Relaxed structures from a DFT study of these cases:
- dimethylbis(methylcyclopentadienyl)hafnium adsorbed on a full inhibitor layer of aniline (bound by aniline → C6H6N* + ½ H2; 1.9 per nm²) on bare Ru(0001)
- the reaction Hf(MeCp)2Me2 → C14H19Hf* + H* (by C-H scission; Hf(MeCp)2Me2 = dimethylbis(methylcyclopentadienyl)hafnium) at a full inhibitor layer of aniline (bound by aniline → C6H6N* + ½ H2; 1.9 per nm²) on bare Ru(0001)
- the reaction [C6H6N]* + Hf(MeCp)2Me2 → Me* + [C6H6N]Hf(MeCp)2Me* (Hf(MeCp)2Me2 = dimethylbis(methylcyclopentadienyl)hafnium) at a full inhibitor layer of aniline (bound by aniline → C6H6N* + ½ H2; 1.9 per nm²) on bare Ru(0001)
- the reaction Hf(MeCp)2Me2 → Hf(MeCp)Me2* + MeCp* (Hf(MeCp)2Me2 = dimethylbis(methylcyclopentadienyl)hafnium) at a full inhibitor layer of aniline (bound by aniline → C6H6N* + ½ H2; 1.9 per nm²) on bare Ru(0001)
- dimethylbis(methylcyclopentadienyl)hafnium adsorbed on a full inhibitor layer of aniline (bound by aniline → C6H6N* + ½ H2; 1.9 per nm²), less one molecule per cell, on bare Ru(0001)
- the reaction Hf(MeCp)2Me2 → Hf(MeCp)Me2* + MeCp* (Hf(MeCp)2Me2 = dimethylbis(methylcyclopentadienyl)hafnium) at a full inhibitor layer of aniline (bound by aniline → C6H6N* + ½ H2; 1.9 per nm²), less one molecule per cell, on bare Ru(0001)
- the reaction Hf(MeCp)2Me2 → C14H19Hf* + H* (by C-H scission; Hf(MeCp)2Me2 = dimethylbis(methylcyclopentadienyl)hafnium) at a full inhibitor layer of aniline (bound by aniline → C6H6N* + ½ H2; 1.9 per nm²), less one molecule per cell, on bare Ru(0001)
- the reaction [C6H6N]* + Hf(MeCp)2Me2 → Me* + [C6H6N]Hf(MeCp)2Me* (Hf(MeCp)2Me2 = dimethylbis(methylcyclopentadienyl)hafnium) at a full inhibitor layer of aniline (bound by aniline → C6H6N* + ½ H2; 1.9 per nm²), less one molecule per cell, on bare Ru(0001)

They can include metastable forms and reference structures, such as a clean host or a free molecule. Learned potentials proposed many of the starting structures, and made any amorphous part.

A slab (C32H38HfN3Ru100), relaxed in r2SCAN+rVV10 with the first 50 atoms held:
174
Lattice="13.485 0 0 -6.7425 11.6784 0 0 0 27.5" pbc="T T F"
Ru 0 1.557 6
Ru 2.697 1.557 6
Ru 5.394 1.557 6
Ru 8.091 1.557 6
Ru 10.788 1.557 6
Ru -1.349 3.893 6
Ru 1.348 3.893 6
Ru 4.045 3.893 6
Ru 6.742 3.893 6
Ru 9.439 3.893 6
Ru -2.697 6.229 6
Ru 0 6.229 6
Ru 2.697 6.229 6
Ru 5.394 6.229 6
Ru 8.091 6.229 6
Ru -4.046 8.564 6
Ru -1.349 8.564 6
Ru 1.348 8.564 6
Ru 4.045 8.564 6
Ru 6.742 8.564 6
Ru -5.394 10.9 6
Ru -2.697 10.9 6
Ru 0 10.9 6
Ru 2.697 10.9 6
Ru 5.394 10.9 6
Ru 1.348 0.779 8.126
Ru 4.045 0.779 8.126
Ru 6.742 0.779 8.126
Ru 9.439 0.779 8.126
Ru 12.136 0.779 8.126
Ru 0 3.114 8.126
Ru 2.697 3.114 8.126
Ru 5.394 3.114 8.126
Ru 8.091 3.114 8.126
Ru 10.788 3.114 8.126
Ru -1.349 5.45 8.126
Ru 1.348 5.45 8.126
Ru 4.045 5.45 8.126
Ru 6.742 5.45 8.126
Ru 9.439 5.45 8.126
Ru -2.697 7.786 8.126
Ru 0 7.786 8.126
Ru 2.697 7.786 8.126
Ru 5.394 7.786 8.126
Ru 8.091 7.786 8.126
Ru -4.046 10.121 8.126
Ru -1.349 10.121 8.126
Ru 1.348 10.121 8.126
Ru 4.045 10.121 8.126
Ru 6.742 10.121 8.126
Ru 2.69 1.561 10.242
Ru 8.098 1.551 10.247
Ru -1.349 3.893 10.227
Ru 4.054 3.894 10.25
Ru 6.746 3.882 10.247
Ru 5.398 6.229 10.225
Ru -1.344 8.557 10.242
Ru 4.042 8.563 10.242
Ru -2.693 10.902 10.227
Ru 5.4 1.547 10.262
Ru -0.004 1.554 10.252
Ru 10.799 1.553 10.255
Ru 1.345 3.902 10.251
Ru 9.442 3.898 10.252
Ru -2.705 6.232 10.262
Ru 0.005 6.218 10.267
Ru 2.698 6.232 10.261
Ru 8.084 6.234 10.276
Ru -4.045 8.566 10.265
Ru 1.348 8.565 10.257
Ru 6.746 8.563 10.257
Ru -5.389 10.904 10.257
Ru -0.002 10.908 10.265
Ru 2.699 10.907 10.253
Ru 5.397 10.9 10.258
Ru 12.141 0.73 12.302
Ru 1.343 0.785 12.294
Ru 4.032 0.83 12.322
Ru 9.45 0.754 12.288
Ru 0.033 3.09 12.318
Ru 2.704 3.118 12.268
Ru 5.411 3.115 12.294
Ru 8.117 3.086 12.271
Ru 10.776 3.1 12.341
Ru 4.051 5.44 12.321
Ru 6.784 5.392 12.347
Ru -1.365 5.5 12.345
Ru 9.453 5.458 12.298
Ru -2.679 7.792 12.29
Ru 0.041 7.803 12.281
Ru 2.662 7.832 12.297
Ru 5.391 7.815 12.313
Ru -4.045 10.134 12.317
Ru 1.395 10.102 12.289
Ru 4.04 10.151 12.286
Ru 6.722 10.157 12.294
Ru 6.782 0.8 12.365
Ru 1.369 5.463 12.359
Ru 8.106 7.791 12.359
Ru -1.311 10.083 12.351
C 2.961 0.023 14.414
C -1.259 2.604 14.442
C -2.47 4.744 14.434
C 0.022 4.743 14.449
C 5.609 4.73 14.418
C 4.301 6.812 14.428
C 6.794 6.923 14.448
C 5.509 7.599 14.442
C -2.541 9.582 14.445
C 5.458 0.058 14.452
C 4.189 0.767 14.454
N 6.606 0.792 14.502
C 0.003 3.29 14.454
C 10.981 3.308 14.488
N 1.226 5.376 14.501
C 4.33 5.386 14.474
C -1.232 5.466 14.494
C 6.832 5.477 14.496
N 7.925 7.687 14.502
C -3.8 10.271 14.469
C -1.291 10.284 14.501
H 2.039 0.54 14.689
H 12.227 1.558 14.74
H 5.661 3.67 14.684
H 10.107 5.277 14.719
H 3.372 7.306 14.713
H -2.546 8.526 14.725
H 7.389 0.204 14.794
H 3.457 4.862 14.846
H 1.084 6.356 14.751
H 8.714 7.1 14.774
H -4.674 9.752 14.843
H 4.192 1.767 14.876
H 0.868 2.799 14.887
H 10.111 2.825 14.919
H 7.721 4.996 14.894
H -1.216 6.475 14.896
H 5.488 8.587 14.887
H 3.574 9.655 14.862
H -0.412 9.792 14.908
H 5.725 11.18 14.88
H 9.935 0.594 15.074
H 6.764 9.994 15.656
C 3.153 10.153 15.727
C 6.177 10.897 15.84
C 2.943 11.546 15.84
H 0.156 0.004 16.119
C 2.727 9.549 16.926
H 7.941 8.76 16.983
C 9.092 0.14 17.096
H 7.577 1.627 17.1
H 11.42 2.017 17.199
H 2.764 8.495 17.157
H 9.207 2.281 17.259
H -4.978 10.34 17.526
Hf 4.718 10.892 17.548
C 8.558 1.455 17.554
C 2.246 10.582 17.779
H 5.541 7.861 17.927
C 8.046 9.408 17.855
C 11.715 1.386 18.046
H -0.722 1.612 18.269
C 5.618 8.764 18.518
C 6.736 9.64 18.53
H 8.444 1.486 18.638
H -4.747 8.924 18.551
H 1.828 10.449 18.767
H 11.129 1.722 18.909
C 4.651 9.255 19.428
C 6.421 10.699 19.412
H 3.697 8.8 19.646
H -6.429 11.544 19.629
C 5.139 10.463 19.968
H 4.624 11.102 20.67

A slab (C32H38HfN3Ru100), relaxed in r2SCAN+rVV10 with the first 50 atoms held:
174
Lattice="13.485 0 0 -6.7425 11.6784 0 0 0 27.5" pbc="T T F"
Ru 0 1.557 6
Ru 2.697 1.557 6
Ru 5.394 1.557 6
Ru 8.091 1.557 6
Ru 10.788 1.557 6
Ru -1.349 3.893 6
Ru 1.348 3.893 6
Ru 4.045 3.893 6
Ru 6.742 3.893 6
Ru 9.439 3.893 6
Ru -2.697 6.229 6
Ru 0 6.229 6
Ru 2.697 6.229 6
Ru 5.394 6.229 6
Ru 8.091 6.229 6
Ru -4.046 8.564 6
Ru -1.349 8.564 6
Ru 1.348 8.564 6
Ru 4.045 8.564 6
Ru 6.742 8.564 6
Ru -5.394 10.9 6
Ru -2.697 10.9 6
Ru 0 10.9 6
Ru 2.697 10.9 6
Ru 5.394 10.9 6
Ru 1.348 0.779 8.126
Ru 4.045 0.779 8.126
Ru 6.742 0.779 8.126
Ru 9.439 0.779 8.126
Ru 12.136 0.779 8.126
Ru 0 3.114 8.126
Ru 2.697 3.114 8.126
Ru 5.394 3.114 8.126
Ru 8.091 3.114 8.126
Ru 10.788 3.114 8.126
Ru -1.349 5.45 8.126
Ru 1.348 5.45 8.126
Ru 4.045 5.45 8.126
Ru 6.742 5.45 8.126
Ru 9.439 5.45 8.126
Ru -2.697 7.786 8.126
Ru 0 7.786 8.126
Ru 2.697 7.786 8.126
Ru 5.394 7.786 8.126
Ru 8.091 7.786 8.126
Ru -4.046 10.121 8.126
Ru -1.349 10.121 8.126
Ru 1.348 10.121 8.126
Ru 4.045 10.121 8.126
Ru 6.742 10.121 8.126
Ru 2.701 1.556 10.239
Ru 10.796 1.56 10.249
Ru -1.344 3.891 10.228
Ru 1.352 3.897 10.249
Ru 6.744 3.885 10.246
Ru 9.435 3.897 10.238
Ru 5.393 6.228 10.224
Ru -1.346 8.564 10.246
Ru 1.351 8.564 10.246
Ru 4.037 8.567 10.243
Ru 6.744 8.564 10.242
Ru -5.386 10.901 10.247
Ru -2.694 10.913 10.239
Ru 5.397 1.544 10.27
Ru 0.003 1.553 10.258
Ru 8.094 1.563 10.259
Ru 4.049 3.882 10.253
Ru -2.704 6.228 10.26
Ru 0.006 6.215 10.265
Ru 2.698 6.229 10.261
Ru 8.079 6.227 10.276
Ru -4.047 8.561 10.256
Ru 0.003 10.903 10.253
Ru 2.705 10.91 10.255
Ru 5.402 10.904 10.256
Ru 9.439 0.746 12.284
Ru 12.164 0.731 12.306
Ru 1.368 0.769 12.281
Ru 6.788 0.766 12.314
Ru 0.038 3.076 12.348
Ru 2.718 3.109 12.278
Ru 5.384 3.101 12.287
Ru 8.092 3.081 12.335
Ru 10.792 3.112 12.327
Ru 4.044 5.435 12.324
Ru 6.753 5.419 12.326
Ru -1.357 5.484 12.314
Ru 9.441 5.457 12.291
Ru -2.704 7.774 12.285
Ru 0.026 7.812 12.276
Ru 2.665 7.839 12.305
Ru 5.376 7.841 12.311
Ru 8.089 7.79 12.344
Ru -4.036 10.103 12.337
Ru -1.32 10.095 12.315
Ru 1.399 10.098 12.282
Ru 4.036 10.168 12.291
Ru 6.729 10.162 12.28
Ru 4.041 0.807 12.432
Ru 1.366 5.473 12.356
C -0.995 2.505 14.431
C 8.033 2.77 14.445
C -2.452 4.495 14.434
C 0.024 4.776 14.449
C 5.411 4.949 14.44
C 4.237 7.098 14.389
C 6.718 7.068 14.434
C 5.48 7.815 14.447
C -3.056 9.507 14.373
C 3.016 0.202 14.467
C 11.166 3.074 14.467
C 0.168 3.332 14.478
C -1.302 5.36 14.465
N 1.157 5.523 14.499
C 6.678 5.62 14.468
C 4.183 5.666 14.472
N 7.901 7.743 14.484
C -1.659 9.894 14.464
C -4.093 10.479 14.477
C 4.394 0.6 14.584
H 3.325 7.646 14.639
H 12.589 1.458 14.72
H 8.452 1.812 14.741
H 5.381 3.893 14.704
H 10.075 4.928 14.723
H 0.92 6.497 14.694
H 8.635 7.082 14.743
H -3.297 8.488 14.668
H 0.594 10.892 14.689
C -1.324 11.263 14.672
H 2.258 0.912 14.79
H 7.012 2.781 14.824
H 3.272 5.204 14.835
H 5.506 8.827 14.838
H 9.649 0.112 14.936
H 10.371 2.476 14.885
H 1.102 2.954 14.88
H 8.602 3.562 14.937
H 7.531 5.115 14.901
H -1.406 6.356 14.886
H -0.97 9.166 14.876
H -5.061 10.174 14.853
H 4.632 1.573 14.994
N -0.047 11.583 15.102
H 2.503 9.368 15.915
C 2.851 11.554 15.994
H 5.744 2.662 16.529
C 2.648 10.26 16.508
H 0.194 8.869 16.944
H 9.85 1.837 17.019
C 9.685 0.773 17.083
Hf 0.607 11.664 17.134
H 4.251 0.533 17.244
H 8.17 3.664 17.345
C 5.902 2.026 17.386
H -1.336 9.655 17.36
C -0.263 9.635 17.583
C 5.111 0.918 17.771
C 2.655 10.326 17.926
C 9.576 0.007 18.275
C 6.957 2.184 18.315
C 7.939 3.309 18.351
H 2.067 8.329 18.446
H -0.159 9.29 18.616
H 8.872 3.018 18.837
H 7.526 4.151 18.913
C 2.621 9.168 18.865
C 5.667 0.386 18.954
H 3.64 8.826 19.067
H 9.645 0.39 19.282
C 6.805 1.154 19.285
H -1.441 11.206 19.494
H 2.166 9.434 19.821
H 7.441 1.006 20.144

A slab (C32H38HfN3Ru100), relaxed in r2SCAN+rVV10 with the first 50 atoms held:
174
Lattice="13.485 0 0 -6.7425 11.6784 0 0 0 27.5" pbc="T T F"
Ru 0 1.557 6
Ru 2.697 1.557 6
Ru 5.394 1.557 6
Ru 8.091 1.557 6
Ru 10.788 1.557 6
Ru -1.349 3.893 6
Ru 1.348 3.893 6
Ru 4.045 3.893 6
Ru 6.742 3.893 6
Ru 9.439 3.893 6
Ru -2.697 6.229 6
Ru 0 6.229 6
Ru 2.697 6.229 6
Ru 5.394 6.229 6
Ru 8.091 6.229 6
Ru -4.046 8.564 6
Ru -1.349 8.564 6
Ru 1.348 8.564 6
Ru 4.045 8.564 6
Ru 6.742 8.564 6
Ru -5.394 10.9 6
Ru -2.697 10.9 6
Ru 0 10.9 6
Ru 2.697 10.9 6
Ru 5.394 10.9 6
Ru 1.348 0.779 8.126
Ru 4.045 0.779 8.126
Ru 6.742 0.779 8.126
Ru 9.439 0.779 8.126
Ru 12.136 0.779 8.126
Ru 0 3.114 8.126
Ru 2.697 3.114 8.126
Ru 5.394 3.114 8.126
Ru 8.091 3.114 8.126
Ru 10.788 3.114 8.126
Ru -1.349 5.45 8.126
Ru 1.348 5.45 8.126
Ru 4.045 5.45 8.126
Ru 6.742 5.45 8.126
Ru 9.439 5.45 8.126
Ru -2.697 7.786 8.126
Ru 0 7.786 8.126
Ru 2.697 7.786 8.126
Ru 5.394 7.786 8.126
Ru 8.091 7.786 8.126
Ru -4.046 10.121 8.126
Ru -1.349 10.121 8.126
Ru 1.348 10.121 8.126
Ru 4.045 10.121 8.126
Ru 6.742 10.121 8.126
Ru 2.69 1.561 10.242
Ru 8.097 1.552 10.247
Ru -1.35 3.894 10.226
Ru 6.745 3.882 10.247
Ru 5.398 6.229 10.225
Ru -1.344 8.558 10.242
Ru 4.042 8.563 10.241
Ru -2.692 10.902 10.228
Ru 5.399 1.547 10.262
Ru -0.004 1.554 10.25
Ru 10.799 1.553 10.255
Ru 1.345 3.902 10.251
Ru 4.054 3.894 10.251
Ru 9.441 3.899 10.252
Ru -2.705 6.232 10.262
Ru 0.004 6.218 10.267
Ru 2.697 6.231 10.26
Ru 8.084 6.234 10.277
Ru -4.045 8.566 10.266
Ru 1.348 8.565 10.257
Ru 6.746 8.564 10.26
Ru -5.389 10.904 10.257
Ru -0.002 10.908 10.265
Ru 2.699 10.906 10.253
Ru 5.397 10.9 10.258
Ru 12.138 0.734 12.301
Ru 1.346 0.786 12.292
Ru 4.032 0.829 12.323
Ru 9.45 0.753 12.287
Ru 0.034 3.088 12.316
Ru 2.704 3.117 12.269
Ru 5.411 3.115 12.295
Ru 8.117 3.087 12.271
Ru 10.775 3.102 12.338
Ru 4.051 5.441 12.32
Ru 6.783 5.392 12.345
Ru -1.364 5.498 12.343
Ru 9.452 5.459 12.299
Ru -2.678 7.792 12.29
Ru 0.041 7.802 12.281
Ru 2.662 7.831 12.298
Ru 5.389 7.814 12.311
Ru -4.042 10.134 12.314
Ru 1.395 10.103 12.29
Ru 4.037 10.151 12.286
Ru 6.723 10.158 12.297
Ru 6.783 0.801 12.365
Ru 1.368 5.462 12.36
Ru 8.105 7.791 12.361
Ru -1.309 10.082 12.351
C 2.974 0.012 14.42
C -1.259 2.592 14.432
C -2.475 4.729 14.445
C 5.608 4.726 14.419
C 4.295 6.803 14.431
C 5.498 7.594 14.443
C -2.516 9.579 14.446
C 5.47 0.063 14.455
C 4.197 0.763 14.457
N 6.613 0.804 14.506
C 0.001 3.281 14.451
C 10.98 3.294 14.488
C 0.018 4.733 14.45
N 1.22 5.37 14.502
C 4.327 5.377 14.474
C -1.239 5.453 14.495
C 6.828 5.477 14.496
C 6.786 6.924 14.452
N 7.915 7.691 14.509
C -3.779 10.26 14.466
C -1.271 10.289 14.503
H 2.05 0.524 14.696
H 12.226 1.543 14.719
H 5.664 3.666 14.685
H 10.102 5.26 14.731
H 3.363 7.292 14.715
H -2.514 8.524 14.725
H 5.665 11.042 14.728
H 7.399 0.222 14.798
H 3.454 4.85 14.839
H 1.074 6.349 14.753
H 8.705 7.105 14.78
H -4.651 9.73 14.832
H 4.194 1.765 14.875
H 0.868 2.79 14.883
H 10.11 2.803 14.91
H 7.719 4.997 14.89
H -1.224 6.463 14.894
H 5.472 8.584 14.884
H 3.485 9.615 14.872
H -0.386 9.801 14.902
H 9.917 0.562 15.095
H 6.85 10.015 15.548
C 6.179 10.867 15.685
C 3.129 10.125 15.759
H 0.078 0.063 15.88
C 2.954 11.522 15.878
C 2.757 9.534 16.983
H 11.545 1.973 17.122
C 9.18 0.132 17.164
H 7.693 1.646 17.231
H 2.767 8.479 17.209
H 9.339 2.271 17.31
H -4.87 10.509 17.251
H 6.887 8.432 17.38
Hf 4.812 10.852 17.477
C 8.691 1.458 17.639
C 2.348 10.578 17.858
C 11.861 1.345 17.963
H -0.566 1.56 18.149
H 1.517 0.272 18.21
C 6.452 9.047 18.156
C -5.177 10.86 18.236
C 7.002 10.259 18.642
H 8.626 1.497 18.727
H 4.592 7.948 18.68
H 11.309 1.692 18.843
C 5.234 8.802 18.826
H 1.976 10.454 18.865
H -4.393 10.585 18.946
C 6.109 10.761 19.619
C 5.014 9.872 19.731
H 12.981 0.001 20.172
H 4.174 9.978 20.401

A slab (C32H38HfN3Ru100), relaxed in r2SCAN+rVV10 with the first 50 atoms held:
174
Lattice="13.485 0 0 -6.7425 11.6784 0 0 0 27.5" pbc="T T F"
Ru 0 1.557 6
Ru 2.697 1.557 6
Ru 5.394 1.557 6
Ru 8.091 1.557 6
Ru 10.788 1.557 6
Ru -1.349 3.893 6
Ru 1.348 3.893 6
Ru 4.045 3.893 6
Ru 6.742 3.893 6
Ru 9.439 3.893 6
Ru -2.697 6.229 6
Ru 0 6.229 6
Ru 2.697 6.229 6
Ru 5.394 6.229 6
Ru 8.091 6.229 6
Ru -4.046 8.564 6
Ru -1.349 8.564 6
Ru 1.348 8.564 6
Ru 4.045 8.564 6
Ru 6.742 8.564 6
Ru -5.394 10.9 6
Ru -2.697 10.9 6
Ru 0 10.9 6
Ru 2.697 10.9 6
Ru 5.394 10.9 6
Ru 1.348 0.779 8.126
Ru 4.045 0.779 8.126
Ru 6.742 0.779 8.126
Ru 9.439 0.779 8.126
Ru 12.136 0.779 8.126
Ru 0 3.114 8.126
Ru 2.697 3.114 8.126
Ru 5.394 3.114 8.126
Ru 8.091 3.114 8.126
Ru 10.788 3.114 8.126
Ru -1.349 5.45 8.126
Ru 1.348 5.45 8.126
Ru 4.045 5.45 8.126
Ru 6.742 5.45 8.126
Ru 9.439 5.45 8.126
Ru -2.697 7.786 8.126
Ru 0 7.786 8.126
Ru 2.697 7.786 8.126
Ru 5.394 7.786 8.126
Ru 8.091 7.786 8.126
Ru -4.046 10.121 8.126
Ru -1.349 10.121 8.126
Ru 1.348 10.121 8.126
Ru 4.045 10.121 8.126
Ru 6.742 10.121 8.126
Ru 2.69 1.553 10.244
Ru 6.754 3.849 10.207
Ru -1.349 3.899 10.248
Ru 1.343 3.9 10.25
Ru 4.054 3.89 10.232
Ru 5.376 6.242 10.209
Ru 8.115 6.241 10.214
Ru -4.041 8.577 10.244
Ru -1.336 8.559 10.23
Ru 1.35 8.581 10.208
Ru 4.047 8.569 10.239
Ru 6.739 8.566 10.246
Ru -5.389 10.908 10.247
Ru -2.699 10.902 10.219
Ru 8.106 1.542 10.287
Ru -0.004 1.555 10.262
Ru 5.4 1.551 10.262
Ru 10.793 1.557 10.282
Ru 9.46 3.899 10.276
Ru -2.696 6.218 10.267
Ru 0.003 6.217 10.262
Ru 2.699 6.222 10.258
Ru 0.022 10.904 10.258
Ru 2.69 10.908 10.297
Ru 5.382 10.894 10.255
Ru 6.769 5.42 12.193
Ru 12.164 0.749 12.298
Ru 1.375 0.785 12.29
Ru 4.022 0.822 12.332
Ru 0.04 3.108 12.316
Ru 2.715 3.115 12.259
Ru 8.092 3.114 12.289
Ru 5.412 3.15 12.329
Ru 1.395 5.443 12.336
Ru 4.058 5.462 12.344
Ru 9.394 5.53 12.346
Ru 5.453 7.71 12.336
Ru -2.679 7.818 12.261
Ru 0.014 7.812 12.259
Ru 2.689 7.795 12.252
Ru 8.104 7.754 12.287
Ru -1.351 10.105 12.267
Ru 4.092 10.127 12.345
Ru 6.761 10.121 12.27
Ru 6.745 0.784 12.356
Ru 9.422 0.78 12.411
Ru 10.814 3.157 12.369
Ru -1.361 5.529 12.386
Ru -4.062 10.089 12.372
Ru 1.369 10.08 12.457
H 5.239 9.326 13.71
H 10.027 1.528 14.016
N 8.328 6.592 14.041
H 2.33 7.983 14.111
C 1.442 8.711 14.103
H 13.244 0.083 14.194
C 7.038 6.002 14.242
H 0.516 8.068 14.216
C 6.924 4.577 14.276
C 2.627 0.107 14.434
C 5.643 3.876 14.394
C 0.175 4.801 14.446
C 5.847 6.862 14.375
C -3.032 9.58 14.385
C -1.714 10.207 14.353
C 4.883 10.189 14.431
C -1.651 11.656 14.363
N 6.363 0.562 14.465
C 3.907 0.77 14.482
C -1.326 2.828 14.485
C 0.005 3.363 14.452
C 11.009 3.668 14.516
H 7.847 4.014 14.48
C 4.468 4.737 14.471
C -2.287 5.092 14.509
N 1.435 5.307 14.479
C -0.99 5.652 14.53
C 4.576 6.147 14.487
C -4.219 10.356 14.523
H 1.76 0.693 14.741
H -3.061 8.533 14.697
H 12.041 1.804 14.808
H 3.535 4.319 14.838
H -3.12 5.704 14.822
H 1.4 6.274 14.793
C 9.492 0.994 14.873
H 6.297 1.495 14.857
H 3.967 1.774 14.888
H 0.816 2.793 14.896
H -0.852 6.669 14.878
H 3.737 6.693 14.898
H 8.716 7.044 14.869
H -0.94 9.682 14.905
H -5.141 9.919 14.891
C 5.84 11.187 14.852
H 10.115 3.301 14.995
H 5.967 7.744 15.007
Hf 1.317 11.05 15.003
H 5.628 3.048 15.109
H 1.583 8.947 15.199
H 8.963 1.817 15.372
H 10.346 0.7 15.494
C 4.327 9.659 15.635
H 3.71 8.776 15.687
C 5.827 11.283 16.248
H 0.235 7.738 16.689
H -1.342 8.549 16.699
C 4.899 10.326 16.719
H -0.225 1.569 16.832
H 0.976 0.297 17.019
H -1.348 11.293 16.984
C -0.093 0.516 17.102
C -0.293 11.114 17.135
C -0.361 8.515 17.176
C 0.321 9.844 17.157
C 7.441 0.422 17.332
C 1.714 10.06 17.344
H 7.278 1.491 17.351
H 2.449 9.282 17.473
C 1.94 11.45 17.467
H 9.641 0.242 17.619
H 4.688 10.145 17.766
H 13.12 0.411 18.153
H -0.516 8.188 18.208

A slab (C32H38HfN3Ru100), relaxed in r2SCAN+rVV10 with the first 50 atoms held:
174
Lattice="13.485 0 0 -6.7425 11.6784 0 0 0 27.5" pbc="T T F"
Ru 0 1.557 6
Ru 2.697 1.557 6
Ru 5.394 1.557 6
Ru 8.091 1.557 6
Ru 10.788 1.557 6
Ru -1.349 3.893 6
Ru 1.348 3.893 6
Ru 4.045 3.893 6
Ru 6.742 3.893 6
Ru 9.439 3.893 6
Ru -2.697 6.229 6
Ru 0 6.229 6
Ru 2.697 6.229 6
Ru 5.394 6.229 6
Ru 8.091 6.229 6
Ru -4.046 8.564 6
Ru -1.349 8.564 6
Ru 1.348 8.564 6
Ru 4.045 8.564 6
Ru 6.742 8.564 6
Ru -5.394 10.9 6
Ru -2.697 10.9 6
Ru 0 10.9 6
Ru 2.697 10.9 6
Ru 5.394 10.9 6
Ru 1.348 0.779 8.126
Ru 4.045 0.779 8.126
Ru 6.742 0.779 8.126
Ru 9.439 0.779 8.126
Ru 12.136 0.779 8.126
Ru 0 3.114 8.126
Ru 2.697 3.114 8.126
Ru 5.394 3.114 8.126
Ru 8.091 3.114 8.126
Ru 10.788 3.114 8.126
Ru -1.349 5.45 8.126
Ru 1.348 5.45 8.126
Ru 4.045 5.45 8.126
Ru 6.742 5.45 8.126
Ru 9.439 5.45 8.126
Ru -2.697 7.786 8.126
Ru 0 7.786 8.126
Ru 2.697 7.786 8.126
Ru 5.394 7.786 8.126
Ru 8.091 7.786 8.126
Ru -4.046 10.121 8.126
Ru -1.349 10.121 8.126
Ru 1.348 10.121 8.126
Ru 4.045 10.121 8.126
Ru 6.742 10.121 8.126
Ru 2.689 1.552 10.247
Ru 6.753 3.847 10.204
Ru -1.349 3.901 10.248
Ru 1.343 3.901 10.247
Ru 4.053 3.89 10.231
Ru 5.371 6.243 10.213
Ru 8.116 6.242 10.213
Ru -4.045 8.58 10.246
Ru -1.332 8.559 10.228
Ru 1.35 8.579 10.205
Ru 4.051 8.578 10.244
Ru 6.743 8.558 10.236
Ru -5.385 10.907 10.241
Ru -2.701 10.901 10.219
Ru 5.398 1.549 10.261
Ru 8.109 1.539 10.283
Ru -0.007 1.555 10.261
Ru 10.794 1.559 10.282
Ru 9.46 3.899 10.269
Ru -2.696 6.217 10.263
Ru 0.005 6.221 10.26
Ru 2.701 6.22 10.257
Ru 0.024 10.903 10.255
Ru 2.696 10.905 10.303
Ru 5.376 10.896 10.261
Ru 6.764 5.418 12.186
Ru 12.162 0.738 12.313
Ru 1.365 0.785 12.286
Ru 4.02 0.819 12.336
Ru 6.751 0.781 12.348
Ru 0.035 3.112 12.306
Ru 2.711 3.11 12.261
Ru 5.411 3.143 12.324
Ru 8.091 3.117 12.283
Ru 1.397 5.437 12.331
Ru 9.395 5.526 12.338
Ru 5.45 7.711 12.331
Ru 8.103 7.749 12.288
Ru -2.679 7.821 12.257
Ru 0.018 7.813 12.258
Ru 2.699 7.798 12.25
Ru -1.345 10.102 12.261
Ru 6.723 10.105 12.276
Ru 9.428 0.783 12.415
Ru 10.821 3.162 12.382
Ru -1.362 5.537 12.386
Ru 4.058 5.461 12.351
Ru -4.068 10.093 12.378
Ru 4.118 10.134 12.384
Ru 1.385 10.074 12.457
H 9.889 1.701 13.985
N 8.332 6.568 14.032
H 6.464 9.617 14.038
H 2.383 7.936 14.083
C 1.52 8.704 14.104
C 7.047 5.968 14.229
C 6.936 4.544 14.262
H 0.591 8.091 14.272
C -1.669 10.196 14.345
C 5.606 10.379 14.253
C -0.073 3.371 14.436
C 5.656 3.843 14.389
C 0.166 4.799 14.437
C 5.856 6.826 14.357
C -2.984 9.568 14.381
C -1.608 11.644 14.356
C 2.683 0.098 14.453
N 6.396 0.56 14.455
C 3.956 0.761 14.484
C -1.438 2.909 14.476
C 10.943 3.799 14.519
H 7.86 3.983 14.463
C 4.479 4.701 14.472
C -2.281 5.214 14.505
N 1.447 5.253 14.47
C -0.957 5.701 14.522
C 4.584 6.112 14.487
C -4.165 10.347 14.537
H 0.056 0.575 14.573
H -3.014 8.52 14.688
H 1.835 0.686 14.787
C 9.418 1.092 14.835
H 11.883 1.898 14.805
H 3.549 4.279 14.839
H -3.074 5.872 14.826
H 1.454 6.218 14.795
H 6.326 1.491 14.851
H 4.02 1.76 14.897
H 0.697 2.768 14.91
H -0.767 6.715 14.854
H 3.749 6.654 14.914
H 8.723 7.007 14.866
H -0.886 9.669 14.881
H -5.071 9.913 14.941
H 10.03 3.473 14.997
H 5.997 7.696 15
Hf 1.345 11.059 14.961
C 6.066 11.566 14.967
H 5.646 3.02 15.107
H 4.278 8.744 15.071
H 1.762 8.961 15.175
C 4.724 9.714 15.218
H 8.815 1.861 15.34
H 10.288 0.87 15.458
C 5.546 11.595 16.244
C 4.731 10.439 16.393
H -1.274 8.465 16.593
H 0.32 7.69 16.661
H -1.344 11.228 16.998
H -0.026 1.497 17.103
C -0.313 8.458 17.112
C 0.346 9.798 17.108
C -0.285 11.058 17.131
C 7.438 0.374 17.339
C 12.528 0.957 17.286
H 11.727 1.707 17.304
C 1.739 10.025 17.275
H 4.259 10.151 17.318
H 7.261 1.439 17.388
H 2.475 9.241 17.371
C 1.948 11.418 17.436
H 9.636 0.23 17.6
H -0.507 8.14 18.141
H 12.579 0.515 18.283
